Calculations on the aqueous conversion of [MoO2(C4H4O5)(OH)(H2O)]⁻ (distorted octahedral, singlet, ligand bound by 1 alcohol O and 1 carboxyl O, protonated at carboxyl O) to [MoO2(C4H4O5)(OH)]⁻ (octahedral, singlet, ligand bound by 1 alcohol O and 2 carboxyl O, protonated at carboxyl O) (balanced by liquid water; ligand, in any protonation state: L-malate) with r2SCAN-D4/SMD//B3LYP-D4 with no outer waters (remark: not checked against measurements) yield a standard free energy change ΔG° at 25 °C of -6.0 kJ mol⁻¹.

With r2SCAN-D4/SMD//B3LYP-D4 with no outer waters, we obtain for the aqueous conversion of [Ce(C4H4O6)(OH)(H2O)4]⁺ (dodecahedral, singlet, ligand bound by 1 alcohol OH and 2 carboxyl O, protonated at alcohol O and coordinated alcohol O) to [Ce(C4H4O6)(OH)(H2O)5]⁺ (dodecahedral, singlet, ligand bound by 1 alcohol O and 1 carboxyl O, protonated at alcohol O and carboxyl O) (balanced by liquid water; ligand, in any protonation state: L-tartrate) (remark: not checked against measurements) a standard free energy change ΔG° at 25 °C of 9.0 kJ mol⁻¹.

Calculations on the aqueous conversion of [Sn(C6H4O2)2]²⁻ (distorted seesaw, singlet, ligand bound by 4 phenolic O) to [Sn(C6H4O2)2(H2O)]²⁻ (seesaw, singlet, ligand bound by 3 phenolic O) (balanced by liquid water; ligand, in any protonation state: catecholate) with r2SCAN-D4/SMD//B3LYP-D4 with no outer waters (remark: not checked against measurements) yield a standard free energy change ΔG° at 25 °C of 27.9 kJ mol⁻¹.

Calculations on the aqueous conversion of [InI2(H2O)4]⁺ (distorted octahedral, singlet) to [InI2(H2O)5]⁺ (pentagonal bipyramidal, singlet) (balanced by liquid water) with r2SCAN-D4/SMD//B3LYP-D4 with no outer waters (remark: not checked against measurements) yield a standard free energy change ΔG° at 25 °C of 24.5 kJ mol⁻¹.

Calculations on the aqueous conversion of [CeF3(OH)(H2O)2]⁻ (roughly octahedral, doublet) to [CeF3(OH)]⁻ (tetrahedral, doublet) (balanced by liquid water) with LC-ωPBE-D3(BJ)/SMD//B3LYP-D4 with no outer waters (remark: not checked against measurements) yield a standard free energy change ΔG° at 25 °C of -14.6 kJ mol⁻¹.

Calculations on the aqueous conversion of [Ni(NH2OH)(OH)(H2O)4]⁺ (octahedral, triplet, ligand bound by 1 amine N, protonated at O on N) to [Ni(NH2OH)(OH)(H2O)4]⁺ (octahedral, triplet, ligand bound by 1 O on N, protonated at amine N) (ligand, in any protonation state: hydroxylamine) with r2SCAN-D4/SMD//B3LYP-D4 with no outer waters (remark: not checked against measurements) yield a standard free energy change ΔG° at 25 °C of 20.7 kJ mol⁻¹.

With LC-ωPBE-D3(BJ)/SMD//B3LYP-D4 with no outer waters, we obtain for the aqueous conversion of [Fe(C6H9N3O2)(OH)(H2O)3]²⁺ (octahedral, sextet, ligand bound by 1 carboxyl O and 1 ring N, protonated at amine N and ring N) to [Fe(C6H8N3O2)(H2O)3]²⁺ (octahedral, sextet, ligand bound by 1 amine N, 1 carboxyl O and 1 ring N, protonated at ring N) (balanced by liquid water; ligand, in any protonation state: L-histidinate) (remark: not checked against measurements) a standard free energy change ΔG° at 25 °C of -5.5 kJ mol⁻¹.

Calculations on the aqueous conversion of [Ce(C2O4)(OH)(H2O)5]⁺ (square antiprismatic, singlet, ligand bound by 2 carboxyl O) to [Ce(C2O4)(OH)(H2O)4]⁺ (pentagonal bipyramidal, singlet, ligand bound by 2 carboxyl O) (balanced by liquid water; ligand, in any protonation state: oxalate) with r2SCAN-D4/SMD//B3LYP-D4 with no outer waters (remark: not checked against measurements) yield a standard free energy change ΔG° at 25 °C of -1.4 kJ mol⁻¹.

Calculations on the aqueous conversion of [Zr(C3H7NO2)(OH)4(H2O)] (distorted octahedral, singlet, ligand bound by 1 carboxyl O, protonated at amine N) to [Zr(C3H6NO2)(OH)3(H2O)2] (capped octahedral, singlet, ligand bound by 1 amine N and 1 carboxyl O) (balanced by liquid water; ligand, in any protonation state: β-alaninate) with ωB97M-V/SMD//B3LYP-D4 with no outer waters (remark: not checked against measurements) yield a standard free energy change ΔG° at 25 °C of 12.2 kJ mol⁻¹.

With r2SCAN-D4/SMD//B3LYP-D4 with no outer waters, we obtain for the aqueous conversion of [Sc(C4H3O6)(H2O)4] (distorted capped trigonal prismatic, singlet, ligand bound by 1 alcohol O and 2 carboxyl O, protonated at alcohol O) to [Sc(C4H4O6)(OH)(H2O)2] (octahedral, singlet, ligand bound by 1 alcohol OH and 2 carboxyl O, protonated at alcohol O and coordinated alcohol O) (balanced by liquid water; ligand, in any protonation state: L-tartrate) (remark: not checked against measurements) a standard free energy change ΔG° at 25 °C of 5.6 kJ mol⁻¹.

Calculations on the aqueous conversion of [Ta(C5H9NO2)(OH)5] (octahedral, singlet, ligand bound by 1 carboxyl O, protonated at amine N) to [TaO(C5H9NO2)(OH)3(H2O)] (octahedral, singlet, ligand bound by 1 carboxyl O, protonated at amine N) (balanced by liquid water; ligand, in any protonation state: L-prolinate) with r2SCAN-D4/SMD//B3LYP-D4 with no outer waters (remark: not checked against measurements) yield a standard free energy change ΔG° at 25 °C of 0.6 kJ mol⁻¹.

With r2SCAN-D4/SMD//B3LYP-D4 with no outer waters, we obtain for the aqueous conversion of [Y(HSO4)(H2O)8]²⁺ (tricapped trigonal prismatic, singlet, ligand bound by 1 sulfuryl O, protonated at sulfuryl O) to [Y(HSO4)(H2O)6]²⁺ (dodecahedral, singlet, ligand bound by 2 sulfuryl O, protonated at sulfuryl O) (balanced by liquid water; ligand, in any protonation state: sulfate) (remark: not checked against measurements) a standard free energy change ΔG° at 25 °C of -0.1 kJ mol⁻¹.

With PBE0-D3(BJ)/SMD//B3LYP-D4 with no outer waters, we obtain for the aqueous conversion of [Hf(C5H9NO2)(OH)4(H2O)] (octahedral, singlet, ligand bound by 1 carboxyl O, protonated at amine N) to [Hf(C5H8NO2)(OH)3(H2O)2] (pentagonal bipyramidal, singlet, ligand bound by 1 amine N and 1 carboxyl O) (balanced by liquid water; ligand, in any protonation state: L-prolinate) (remark: not checked against measurements) a standard free energy change ΔG° at 25 °C of 20.5 kJ mol⁻¹.

Calculations on the aqueous conversion of [Pt(C3H2O4)(OH)(H2O)]⁻ (square planar, singlet, ligand bound by 2 carboxyl O) to [Pt(C3H3O4)(OH)2(H2O)]⁻ (square planar, singlet, ligand bound by 1 carboxyl O, protonated at carboxyl O) (balanced by liquid water; ligand, in any protonation state: malonate) with r2SCAN-D4/SMD//B3LYP-D4 with no outer waters (remark: not checked against measurements) yield a standard free energy change ΔG° at 25 °C of 27.7 kJ mol⁻¹.

Calculations on the aqueous conversion of [Nb(O2)3(H2O)2]⁻ (roughly dodecahedral, singlet, ligand bound by 6 O) to [Nb(HO2)(O2)2(OH)]⁻ (pentagonal pyramidal, singlet, ligand bound by 5 O, protonated at O) (balanced by liquid water; ligand, in any protonation state: peroxide) with r2SCAN-D4/SMD//B3LYP-D4 with no outer waters (remark: not checked against measurements) yield a standard free energy change ΔG° at 25 °C of 10.0 kJ mol⁻¹.

With r2SCAN-D4/SMD//B3LYP-D4 with no outer waters, we obtain for the aqueous conversion of [Zr(H3SiO4)2(OH)3(H2O)]⁻ (distorted octahedral, singlet, ligand bound by 2 O, protonated at O ×6) to [Zr(H3SiO4)2(OH)3(H2O)]⁻ (octahedral, singlet, ligand bound by 2 O, protonated at O ×6) (ligand, in any protonation state: silicate) (remark: not checked against measurements) a standard free energy change ΔG° at 25 °C of -7.5 kJ mol⁻¹.

With ωB97M-V/SMD//B3LYP-D4 with no outer waters, we obtain for the aqueous conversion of [Fe(C2H7NO)2(H2O)2]²⁺ (octahedral, quintet, ligand bound by 2 alcohol OH and 2 amine N, protonated at coordinated alcohol O ×2) to [Fe(C2H7NO)2(H2O)3]²⁺ (octahedral, quintet, ligand bound by 1 alcohol OH and 2 amine N, protonated at alcohol O and coordinated alcohol O) (balanced by liquid water; ligand, in any protonation state: ethanolamine) (remark: not checked against measurements) a standard free energy change ΔG° at 25 °C of 19.0 kJ mol⁻¹.

Calculations on the aqueous conversion of [Au(SO4)(OH)(H2O)2] (square planar, singlet, ligand bound by 1 sulfuryl O) to [Au(SO4)(OH)(H2O)] (square planar, singlet, ligand bound by 2 sulfuryl O) (balanced by liquid water; ligand, in any protonation state: sulfate) with PBE0-D3(BJ)/SMD//B3LYP-D4 with no outer waters (remark: not checked against measurements) yield a standard free energy change ΔG° at 25 °C of 8.6 kJ mol⁻¹.

Calculations on the aqueous conversion of [Zr(C6H5O)(OH)(H2O)6]²⁺ (dodecahedral, singlet, ligand bound by 1 phenolic O) to [Zr(C6H5O)(OH)(H2O)4]²⁺ (octahedral, singlet, ligand bound by 1 phenolic O) (balanced by liquid water; ligand, in any protonation state: phenolate) with LC-ωPBE-D3(BJ)/SMD//B3LYP-D4 with no outer waters (remark: not checked against measurements) yield a standard free energy change ΔG° at 25 °C of -10.4 kJ mol⁻¹.

Calculations on the aqueous conversion of [AsO2(C3H2O4)(OH)]²⁻ (tetrahedral, singlet, ligand bound by 1 carboxyl O) to [As(C3H2O4)(OH)5]²⁻ (octahedral, singlet, ligand bound by 1 carboxyl O) (balanced by liquid water; ligand, in any protonation state: malonate) with PBE0-D3(BJ)/SMD//B3LYP-D4 with no outer waters (remark: not checked against measurements) yield a standard free energy change ΔG° at 25 °C of 23.5 kJ mol⁻¹.

Calculations on the aqueous conversion of [Fe(C3H2O4)3]³⁻ (octahedral, sextet, ligand bound by 6 carboxyl O) to [Fe(C3H2O4)3(H2O)]³⁻ (octahedral, sextet, ligand bound by 5 carboxyl O) (balanced by liquid water; ligand, in any protonation state: malonate) with r2SCAN-D4/SMD//B3LYP-D4 with no outer waters (remark: not checked against measurements) yield a standard free energy change ΔG° at 25 °C of 27.8 kJ mol⁻¹.

With LC-ωPBE-D3(BJ)/SMD//B3LYP-D4 with no outer waters, we obtain for the aqueous conversion of [Ru(C2H5O7P2)(OH)(H2O)2] (octahedral, triplet, ligand bound by 1 alcohol O and 2 phosphoryl O, protonated at phosphoryl O ×2) to [Ru(C2H6O7P2)(OH)2(H2O)] (trigonal bipyramidal, singlet, ligand bound by 1 alcohol O and 1 phosphoryl O, protonated at phosphoryl O ×3) (balanced by liquid water; ligand, in any protonation state: 1-hydroxyethane-1,1-diphosphonate) (remark: not checked against measurements) a standard free energy change ΔG° at 25 °C of 42.2 kJ mol⁻¹.

With ωB97M-V/SMD//B3LYP-D4 with no outer waters, we obtain for the aqueous conversion of [Hf(C6H4O2)2(H2O)3] (distorted pentagonal bipyramidal, singlet, ligand bound by 4 phenolic O) to [Hf(C6H4O2)(C6H5O2)(OH)(H2O)2] (pentagonal bipyramidal, singlet, ligand bound by 3 phenolic O and 1 phenolic OH, protonated at coordinated phenolic O) (balanced by liquid water; ligand, in any protonation state: catecholate) (remark: not checked against measurements) a standard free energy change ΔG° at 25 °C of 2.8 kJ mol⁻¹.

Calculations on the aqueous conversion of [Au(C2H4NO2)(OH)(H2O)]⁺ (square planar, singlet, ligand bound by 1 amine N and 1 carboxyl O) to [Au(C2H5NO2)(OH)2(H2O)]⁺ (square planar, singlet, ligand bound by 1 amine N, protonated at carboxyl O) (balanced by liquid water; ligand, in any protonation state: glycinate) with LC-ωPBE-D3(BJ)/SMD//B3LYP-D4 with no outer waters (remark: not checked against measurements) yield a standard free energy change ΔG° at 25 °C of 29.7 kJ mol⁻¹.

Calculations on the aqueous conversion of [BiBr(H2O)7]²⁺ (dodecahedral, singlet) to [BiBr(H2O)5]²⁺ (pentagonal pyramidal, singlet) (balanced by liquid water) with ωB97M-V/SMD//B3LYP-D4 with no outer waters (remark: not checked against measurements) yield a standard free energy change ΔG° at 25 °C of 9.1 kJ mol⁻¹.

With LC-ωPBE-D3(BJ)/SMD//B3LYP-D4 with no outer waters, we obtain for the aqueous conversion of [Ce(H3SiO4)2(OH)(H2O)4] (distorted capped trigonal prismatic, doublet, ligand bound by 2 O, protonated at O ×6) to [Ce(H2SiO4)(H3SiO4)(H2O)6] (dodecahedral, doublet, ligand bound by 2 O, protonated at O ×5) (balanced by liquid water; ligand, in any protonation state: silicate) (remark: not checked against measurements) a standard free energy change ΔG° at 25 °C of 17.1 kJ mol⁻¹.

With LC-ωPBE-D3(BJ)/SMD//B3LYP-D4 with no outer waters, we obtain for the aqueous conversion of [Nb(C6H4O2)(C6H5O2)(OH)2(H2O)] (distorted octahedral, singlet, ligand bound by 3 phenolic O, protonated at phenolic O) to [NbO(C6H5O2)2(OH)(H2O)] (octahedral, singlet, ligand bound by 2 phenolic O and 1 phenolic OH, protonated at coordinated phenolic O and phenolic O) (balanced by liquid water; ligand, in any protonation state: catecholate) (remark: not checked against measurements) a standard free energy change ΔG° at 25 °C of 3.2 kJ mol⁻¹.

Calculations on the aqueous conversion of [SnCl2(H2O)] (trigonal pyramidal, singlet) to [SnCl2(H2O)2] (seesaw, singlet) (balanced by liquid water) with ωB97M-V/SMD//B3LYP-D4 with no outer waters (remark: not checked against measurements) yield a standard free energy change ΔG° at 25 °C of 2.6 kJ mol⁻¹.

With LC-ωPBE-D3(BJ)/SMD//B3LYP-D4 with no outer waters, we obtain for the aqueous conversion of [ReO3(C2H4O2)(OH)] (distorted trigonal bipyramidal, singlet, ligand bound by 1 carboxyl O, protonated at carboxyl O) to [ReO3(C2H3O2)(H2O)] (octahedral, singlet, ligand bound by 2 carboxyl O) (balanced by liquid water; ligand, in any protonation state: acetate) (remark: not checked against measurements) a standard free energy change ΔG° at 25 °C of 3.9 kJ mol⁻¹.

Calculations on the aqueous conversion of [ZnI2(H2O)2] (tetrahedral, singlet) to [ZnI2(H2O)3] (trigonal bipyramidal, singlet) (balanced by liquid water) with ωB97M-V/SMD//B3LYP-D4 with no outer waters (remark: not checked against measurements) yield a standard free energy change ΔG° at 25 °C of 7.2 kJ mol⁻¹.

With r2SCAN-D4/SMD//B3LYP-D4 with no outer waters, we obtain for the aqueous conversion of [Ni(C3H4N2)2(OH)(H2O)3]⁺ (octahedral, triplet, ligand bound by 2 ring N, protonated at ring N ×2) to [Ni(C3H3N2)(C3H4N2)(H2O)4]⁺ (octahedral, triplet, ligand bound by 2 ring N, protonated at ring N) (balanced by liquid water; ligand, in any protonation state: imidazole) (remark: not checked against measurements) a standard free energy change ΔG° at 25 °C of 5.8 kJ mol⁻¹.

Calculations on the aqueous conversion of [GeCl(OH)(H2O)2] (seesaw, singlet) to [GeCl(OH)(H2O)] (trigonal pyramidal, singlet) (balanced by liquid water) with ωB97M-V/SMD//B3LYP-D4 with no outer waters (remark: not checked against measurements) yield a standard free energy change ΔG° at 25 °C of -14.2 kJ mol⁻¹.